Calculations on a hydroxyl's O at interstitial H (charge +1) in amorphous oxide of In and Ga in the atomic ratio 1:1 with r2SCAN with a full core hole (remark: such values missed their lab check; a learned potential made the glass; some sites include a lasting rearrangement of the glass) yield a ΔE_onset (O K-edge XAS, same atom with defect minus without, max over 32 sites) of 2.60 eV, a 1σ scatter of the energy shift of the O K-edge XAS onset over 32 sites of 0.42 eV, an average defect-induced shift in the absorption onset of the O K edge, same atom with and without the defect, for the 5 absorbing sites bonded to 2 In of 2.11 eV, an O K-edge XANES onset energy shift with respect to the same atom in the defect-free host, averaged over the 9 sites where the absorber is bonded to 2 In and 1 Ga of 1.90 eV, an average defect-induced shift in the absorption onset of the O K edge, same atom with and without the defect, for the 5 absorbing sites bonded to 3 In of 2.09 eV and an O K-edge XANES onset energy shift with respect to the same atom in the defect-free host, averaged over the 9 sites where the absorber is bonded to 1 In and 1 Ga of 1.62 eV.
With rev-vdW-DF2 on r2SCAN+rVV10 geometries, we obtain for the reaction Hf-O + NH3 → Hf-NH2 + H-O of one molecule with one Hf-O bond in a-Hf2Si2O5N2 (lowest located in a site search for this bond type) (remark: the same calculation in r2SCAN+rVV10 missed its lab check on reaction energies; a learned potential made the glass; the search is unsure in glasses with a metal; the attacked bond doesn't fully break) an energy of the product minus that of the free molecule plus the empty glass of -1.41 eV.
With DFT-HSE06, we obtain for the La-N pair (La_Zr–N_O) in tetragonal zirconium(IV) silicate (ZrSiO4) in #141 (charge 0, spin 1, about Cs symmetry, nucleus: N with 1 Si at 1.79 Å, 1 Zr at 2.29 Å and 1 La at 2.67 Å, part of the defect and with the most spin) (remark: the ground state is unsure) a ¹⁴N principal hyperfine coupling constant (smallest in magnitude) of -20.7 MHz, an intermediate-magnitude principal value of the ¹⁴N hyperfine tensor of 40.9 MHz, a principal ¹⁴N hyperfine coupling constant of largest magnitude of 42.9 MHz and a core spin-polarisation contribution to the ¹⁴N Fermi contact term of -41.4 MHz.
Calculations on the reaction cyclo[C(C)CHCHCHCH]* → CHCHC(C)CHCH* on Si-terminated HfSi(210) (axes b < c < a) with RPBE//rev-vdW-DF2 yield a forward activation barrier from the adsorbed reactant of 1.65 eV.
Calculations on a S-vacancy complex (S_Ge–V_Ge) in diamond-cubic germanium in #227 (at the measured lattice, charge -1, spin 1/2, about Cs symmetry, nucleus: Ge with 4 Ge at 2.46 to 2.53 Å, 2.53 Å from the atom with the most spin, mean of 2 alike) with PBEsol on HSE06 geometries (remark: probably depends on the cell's size; sensitive to the k-mesh) yield an integrated spin magnetization in the atom's Voronoi volume of 0.054 electrons.
Calculations on the reaction Si-O + HCl → Si-Cl + H-O of one molecule with one Si-O bond in amorphous SiOₓ with x = 1.5 (modelled as Si44O66) (at one 1.63 Å bond picked as typical, with the attacked Si bonded to 3 O and 1 Si, and the leaving O to 2 Si at an angle of 146° to the bond) with r2SCAN on r2SCAN+rVV10 geometries (remark: the same calculation in r2SCAN+rVV10 missed its lab check on reaction energies; the glass is a bond-switching model; the attacked bond doesn't fully break) yield an energy of the product minus that of the free molecule plus the empty glass of 1.39 eV.
Calculations on the elementary step CH3OH* → CH3* + OH* on the Rh(211) surface precovered by acetylacetonate (1.7 per nm²) (1.78 nm² cell, acac: acetylacetonate) with optB88-vdW//rev-vdW-DF2 (remark: the same calculation in rev-vdW-DF2 missed its lab check on clean surfaces' barriers; the clean surface's cell may differ in width) yield a transition-state energy relative to that on the clean surface, both referenced to the gas phase of 0.04 eV.
With r2SCAN+rVV10, we obtain for a lone Sb ad-atom on Cu(110) (remark: this method missed its lab check on barriers) a lowest hopping diffusion barrier of 0.339 eV, a hopping diffusion barrier E_hop along the next-easiest direction after the easiest of 1.528 eV and an adatom–surface atom exchange barrier, Eex of 0.549 eV.
Calculations on the etch step (*CH2)SiF3 + HF(g) + NH3(g) → *CH3 + NH3(g) + SiF4(g) (HF breaking the last Si-C back bond, with NH3 as the proton's relay) on α-cristobalite SiO2(101) with 4.9 single silanols per nm² (1.63 nm² cell) with HSE06-D3(BJ)//r2SCAN+rVV10 with a CCSD(T) cluster correction (remark: r2SCAN+rVV10 missed its lab check on barriers; a barrierless path may exist; a higher saddle may lie on the way; a proton is already shared or passed in the adsorbed state; the saddle covers only a later part of the step) yield an activation energy from the adsorbed state of 1.60 eV.
Calculations on single Mg atom on Se-deficient freestanding monolayer 1T-HfSe2, with a closest pair of Se atoms removed from the top and bottom surfaces with HSE06+rVV10 on r2SCAN+rVV10 geometries (remark: the same calculation in r2SCAN+rVV10 missed its lab check; the empty opening is metastable) yield an E_ads at the most favorable site, referenced to the isolated atom, positive for binding of 1.53 eV, a relative energy of the permeation transition state (reference: isolated atom) of -0.33 eV, an energy change from an adatom on the pristine sheet to the most stable site of -0.45 eV and a transition-state energy for passing through the sheet, relative to an adatom on the pristine sheet of 0.75 eV.
With HSE06 on r2SCAN geometries, we obtain for a Zn atom (neighbours O at 1.92, 1.95, 1.98 and 2.09 Å; nearest metal Ga at 3.07 Å; 2.68 Å from the defect) at an O vacancy with one H 3.4 Å away (charge 0; as H on metal; the missing O was bonded to 1 In, 2 Ga and 1 Zn; the metals nearest to the vacant site are In at 1.8 Å, Zn at 2.0 Å, Ga at 2.5 Å, Ga at 3.2 Å and Ga at 3.3 Å) in In-Ga-Zn oxide (amorphous, 1:2:1 metal atomic ratio) (remark: a learned potential made the glass; this form is never the stable one in HSE06) an integrated s spin density within the atom's PAW sphere of 0.003 electrons, a spin-up minus spin-down p occupancy of the atom's PAW sphere of 0.004 electrons and a d contribution to the atomic spin moment inside the PAW sphere of 0.002 electrons.
Calculations on the Ge-Y pair (Ge_Al–Y_Al) in wurtzite aluminium nitride (charge 0, spin 1/2, about C1 symmetry, nucleus: Ge with 4 N at 1.91 to 1.96 Å, part of the defect and with the most spin) with DD-PBE0 on HSE06 geometries (remark: this charge is never the stable one) yield an integrated spin magnetization in the atom's Voronoi volume of 0.274 electrons.
Calculations on tetragonal niobium trialuminide (NbAl3) in #139 (D0₂₂ lattice strained normal to the (100) plane, in-plane lattice parameters held fixed) with DFT-PBEsol (remark: not checked against measurements; in r2SCAN an instability sets in before the peak) yield a uniaxial-strain ideal strength σ_ideal at the first Cauchy stress maximum of 29.5 GPa and an engineering tensile strain at peak stress of 24 %.
Calculations on the Be-Mg pair (Be_C–Mg_C) in cubic carbon (C) in #227 (charge -1, spin 1/2, about Cs symmetry, nucleus: C with 4 C at 1.53 to 1.55 Å, 2.37 Å from the atom with the most spin) with DD-PBE0 on HSE06 geometries yield a ¹³C isotropic hyperfine parameter a_iso of 24.5 MHz, an axial component b of the carbon-13 hyperfine tensor (A∥ = a + 2b) of 4.16 MHz and an integrated spin magnetization in the atom's Voronoi volume of 0.031 electrons.
With DFT-r2SCAN, we obtain for Ca on Al's site next to Zr on Al's site in α-Al2O3 in R-3c (charge 0) (remark: such values missed their lab check) an initial-state contribution to the O 1s XPS binding-energy shift from the pristine crystal, averaged over 3 atoms 1.6 Å from the defect centre of -0.14 eV, an initial-state contribution to the O 1s XPS binding-energy shift from the pristine crystal, averaged over 3 atoms 2.8 Å from the defect centre of -0.84 eV, an initial-state contribution to the O 1s XPS binding-energy shift from the pristine crystal, averaged over 3 atoms 3.0 Å from the defect centre of 0.35 eV and an initial-state contribution to the O 1s XPS binding-energy shift from the pristine crystal, averaged over 2 atoms 4.6 Å from the defect centre of -0.32 eV.
Calculations on a Si-on-C antisite defect (Si_C) in zinc-blende carborundum (3C polytype, charge +1, spin 1/2, about Cs symmetry, nucleus: C with 4 Si at 1.88 to 1.90 Å, 3.1 Å from the atom with the most spin, mean of 2 alike) with r2SCAN on HSE06 geometries (remark: in a test radical the isotropic part was over 25% off the all-electron value) yield a ¹³C isotropic hyperfine parameter a_iso of 10.3 MHz and an axial component b of the carbon-13 hyperfine tensor (A∥ = a + 2b) of 5.43 MHz.
Calculations on one H2 molecule in a-Y2Si2O7 (lowest-energy site in one cell, centered 2.52 Å from the nearest atom of the pristine glass, shortest contact H–O 2.38 Å) with r2SCAN+rVV10 (remark: not checked against measurements; a learned potential made the glass) yield a solution energy E_sol (gas-phase reference, negative = bound) of -0.08 eV and a solution-energy zero-point correction ΔE_ZPE of 0.13 eV.
Calculations on one Sc atom on free-standing monolayer 1T-HfS2 with one S vacancy in the upper face (where it lands from above) with r2SCAN+rVV10 (remark: the spin state depends on the k-mesh) yield a Hirshfeld magnetic moment of Sc of 0.51 μ_B and a total magnetic moment of 1 μ_B.
With optB88-vdW on rev-vdW-DF2 geometries, we obtain for an ordered monolayer of the sulfonic acid C4H10O3S (R-SO3H → RSO3* + ½ H2, R = butyl) on bare Au(111) (4.58 molecules per nm², 1 per cell) (remark: not checked against measurements; without the herringbone reconstruction) a reaction energy per molecule relative to the uncoated surface and gas-phase molecules (negative = favorable) of -0.63 eV.
Calculations on the B-Be pair (B_Ga–Be_Ga) in wurtzite gallium mononitride in #186 (charge 0, spin 1/2, about Cs symmetry, nucleus: Be with 3 N at 1.70 to 1.71 Å, part of the defect, 2.83 Å from the atom with the most spin) with DFT-HSE06 yield a site-projected net spin of p character (PAW sphere) of -0.001 electrons.
With optB88-vdW//rev-vdW-DF2, we obtain for the reaction Ru(C2H5)Cp(CO)2* → Ru(C2H5)(CO)2* + (Cp)* on Ru(10-15) precovered with 8.9 O per nm² (1.69 nm² cell) (remark: the same calculation in rev-vdW-DF2 missed its lab check on clean surfaces' barriers; the layer has a lower arrangement that the search missed; the layer rearranges into a higher form than its reference, and a lower one may exist; the search may have missed a lower arrangement of the layer; DFT didn't follow the whole path; it binds differently on the clean surface; the clean surface's value is doubtful) a transition-state energy relative to that on the clean surface, both referenced to the gas phase of 2.50 eV.
Calculations on a W atom (bonded to 4 N, and to Mo of the surface) of intact adsorbed W(NtBu)2(NMe2)2 on adsorbate-free Mo(110) (surface concentration Γ = 0.65 nm⁻²) with r2SCAN ΔSCF on r2SCAN+rVV10 geometries (remark: its lab check passed, but had no case like this; partly dissociated, with a bond stretched by over 18%; its calibration, in a metal, may not carry over; at best metastable, as a reacted form is lower; less sure for a transition metal in a compound) yield a BE(W 4f7/2) relative to the Fermi edge with single-line experimental calibration of 31.93 eV.
With HSE06 on r2SCAN+rVV10 geometries, we obtain for P42/nmc-phase ZrO2 (tetragonal) (film constrained in plane to the (011) net of the polar phase, biaxially strained by 0%, in its own energetically favored orientation) (remark: not checked against measurements) a highest occupied electronic level measured from that of the polar Pca2_1 film, with energies lined up at the anions of -0.19 eV and a lowest unoccupied level relative to that of the polar Pca21 film, aligned at the anions of 0.04 eV.
With HSE06-D3(BJ)//r2SCAN+rVV10, we obtain for the ligand transfer F* + Hhfac → hfac* + HF, which hands hfac to the added Al atom (originally bonded to 5 F) on defective α-AlF3(01-12) surface with one AlF3 added as an ad-unit (surface unit cell of 1.92 nm²) (remark: r2SCAN+rVV10 missed its lab check on barriers; a higher saddle may lie on the way; a lower path may exist; the barrier may be largely the molecule's release from another site) an activation energy from the adsorbed state of 2.21 eV, a ΔETS (relative to the separated reactants) of 0.62 eV and a transition-state energy relative to the adsorbed products of 0.11 eV.
With PBEsol on r2SCAN geometries, we obtain for the recoil ejection of H from the surface of InP(100)-(2×2), ending in P dimers with one H each (outward normal impulse on an outermost hydrogen atom bound to 1 surface phosphorus atom, 1.39 nm² simulation cell at 0 K) (remark: not checked against measurements) an energy cost of removing a neutral hydrogen atom with all atomic positions fixed of 3.40 eV.
With LC-ωPBE-D3(BJ)/SMD//B3LYP-D4, we obtain for the aqueous cleavage of the Sc-O bond of Sc(OH)2(H2O)-OSc(OH)2(H2O) (a cluster model of Sc2O3) by water (3 further explicit waters, in pure water, hydrolysis) (remark: this method missed its lab check; the metal has fewer neighbors than in many solids, so may react far more easily than its film; the metal may hold too few waters; ωB97M-V's barriers on metals are below measured ones; forms with a further bridge, which can be much lower, were left out) a Δ‡G at 25 °C (greatest increase from the reactants or any preceding local minimum) of 33.8 kJ/mol and a per-bond log10 TST rate (rate in s⁻¹) in water alone at T = 25 °C of 6.9.
Calculations on SiH2Cl adsorbed on the Si-terminated (011) surface of MnP-type RhSi (axes b < a < c) with 20.2 Rh per nm² adsorbed beforehand (1.58 nm² surface supercell) with optB88-vdW//rev-vdW-DF2 (remark: the same calculation in rev-vdW-DF2 missed its lab check on clean surfaces; a bond is so stretched that an adsorbate may be little more than its pieces; an adsorbed state may be short-lived) yield a formation energy relative to SiH4(g), HCl(g) and H2(g) of -3.41 eV.
With DFT-HSE06, we obtain for interstitial H near the interface of Si3N4 on GaN(1-100) (2.2 Å into the GaN from interface 2, bonded to 1 N at charge +1, bonded to 3 Ga at charge -1) (remark: one site in one model; its rebonding leaves an atom further out short of a bond; this method missed its lab check; includes rebonding) a configuration coordinate displacement ΔQ for the +1/-1 transition of 5.8 amu^½ Å.
With r2SCAN+rVV10, we obtain for the reaction S-S + H2O → S-OH + H-S of one molecule with one S-S bond in amorphous GeS2 (at one 2.06 Å bond picked for a low transition state, with the attacked S bonded to 1 S and 1 Ge, and the leaving S to 1 S and 1 Ge at an angle of 100° to the bond, at the transition state) (remark: a learned potential made the glass; other bonds change too; the highest of 2 saddles) a d(S_attacked–S_leaving) of 3.66 Å, a distance of the molecule's oxygen atom from the attacked sulfur atom of 2.01 Å, a separation between the incoming molecule's O and the transferred H of 1.06 Å and a S(leaving)–H(transferred) distance of 1.86 Å.
With r2SCAN+rVV10, we obtain for a surface O atom (bonded to H and Hf, and to Al of the adsorbate; donating an H bond to O; level with the adsorbate-free surface's top heavy atom) beside reacted Al(NMe2)3 (turned into C6H19AlN3 (with H from the slab, on Hf and O)) on a-HfO2 (6.7 OH/nm²) (surface concentration Γ = 0.84 nm⁻²) (remark: one small patch, and a learned potential made the glass; other products may be lower) a bonded O–H distance of 1.01 Å, a bonded O–Hf distance of 2.20 Å, a length of the O-Al bond to the adsorbed species of 1.74 Å and a H···O hydrogen-bond length (as donor) of 1.51 Å.
With r2SCAN + transition-state theory with a kT/h prefactor, we obtain for an unsaturated Si bond (back bonds to two Si and one O) near SiO2/Si(001), model 3 (0.7 Å into the Si from interface 2, total charge 0, reaction: Si-H + HF → Si-F + H2) (remark: one path at one site in one model; an end point may not be fully relaxed; the path dips below its end; the products have a lower arrangement; not checked against measurements) a log10(k_rev/s⁻¹) with zero-point energy correction at 125 °C of -5.2 and a log10(k_rev/s⁻¹) with zero-point energy correction at 400 °C of 2.4.
Calculations on the reaction H2(g) + CH3* → H* + CH4(g) (exchange with a surface group; the molecule's H atom bonds to the surface group's C atom, and the rest of the molecule stays on the surface) at a surface Ga atom on otherwise pristine GaP(110) surface (an adjacent phosphorus terminated by hydrogen, lateral cell area 1.25 nm²) with rev-vdW-DF2//r2SCAN+rVV10 (remark: not checked against measurements) yield an energy of reaction ΔEr (reactants and products both separated) of 0.00 eV, a pre-desorption reaction energy E_rxn (vs. separated reactants) of -0.18 eV and an energy of desorption of the volatile reaction product of 0.18 eV.